- monoclinic Cd4Se3S [Cm]: vdW-DF-cx (remark: doubtful: it includes the strain energy of another functional's geometry) mixing enthalpy with respect to P63mc CdSe and P63mc CdS 4.476 meV/atom